DFT results

We ran r2SCAN+rVV10 on a Mo_Se center in t-Se (3.7% Mo-doped) and found that its lattice constant c is 5.061 Å, its mean distance from the doped site to its 2 nearest neighbours is 2.444 Å and its change in volume per atom is -3.542 %.
We ran r2SCAN+D3(BJ) on Br substituting for Se (site 3 of 4) in Hf3TiSe8 (space group P-3m1) (1 in 24) (remark: doubtful) and found that its lattice constant c is 24.69 Å.
We ran r2SCAN on ordered PbSe0.5Te0.5 (space group No. 6) and found that its lattice constant c is 10.02 Å.
When tetragonal PbTiO3 (space group P4mm) is calculated with HSE06 (remark: doubtful), the lattice constant c is 4.682 Å. In the lab, it shows a = 3.902, c = 4.143 Å (tetragonal perovskite).
We ran r2SCAN on S substituting for Sb in K2CaCdSb2 (space group P-4m2) (1 in 8) and found that its lattice constant c is 8.363 Å, its mean distance from the doped site to its 4 nearest neighbours is 3.050 Å and its change in volume per atom is -1.430 %.
When Al2InGaSe2S2 (space group No. 8) is calculated with r2SCAN+D3(BJ) (remark: doubtful), the lattice constant c is 10.48 Å.
We ran r2SCAN+D3(BJ) on a Te_S center in 2H-GaS (substitution level 1/16) (remark: doubtful) and found that its lattice constant c is 15.74 Å and its change in volume per atom is 3.183 %.
We ran PBEsol on Au6Si (space group No. 148) and found that its lattice constant c is 3.005 Å, its density is 17.05 g/cm³ and its mean distance from Si to its 8 nearest neighbours is 2.673 Å.
We ran HSE06 on a Si_O center in scheelite-type BaMoO4 (space group No. 88) (substitution level 1/16) and found that its lattice constant c is 13.81 Å, its mean distance from the doped site to its nearest neighbour is 1.782 Å and its change in volume per atom is 6.117 %.
When Ir substituting for Si in alpha-quartz SiO2 (space group P3221) (1 in 9) is calculated with HSE06, the lattice constant c is 5.723 Å, the mean distance from the doped site to its 4 nearest neighbours is 1.882 Å and the change in volume per atom is 2.579 %.
We ran r2SCAN+D3(BJ) on Mn2CoO6 (space group No. 162) (remark: doubtful) and found that its lattice constant c is 4.492 Å.
When a Cu_Sn center in PbSnS2 (space group No. 166) (25% Cu-doped) is calculated with r2SCAN (remark: doubtful: two programs disagree under PBEsol), the lattice constant c is 41.60 Å.
When a Hf_Ta center in Ta2NbIn2Se6 (space group No. 5) (substitution level 1/6) is calculated with r2SCAN (remark: doubtful: the cells may differ in a second way, such as a distortion that only some of them made, so their differences needn't come from the stated change), the lattice constant c is 9.268 Å and the change in volume per atom is 4.538 %.
When Ti substituting for Rh in AcRhH6 (space group R-3m) (1 in 4) is calculated with r2SCAN, the lattice constant c is 12.94 Å, the mean distance from the doped site to its 6 nearest neighbours is 1.833 Å and the change in volume per atom is 0.141 %.
When Li substituting for Si in tetragonal SiS2 (space group I-42d) (1 in 8) is calculated with r2SCAN, the lattice constant c is 9.129 Å, the mean distance from the doped site to its 4 nearest neighbours is 2.529 Å and the change in volume per atom is 0.473 %.
When Te substituting for I in NpOI (space group P4/nmm) (1 in 8) is calculated with rVV10 (remark: doubtful), the lattice constant c is 9.063 Å.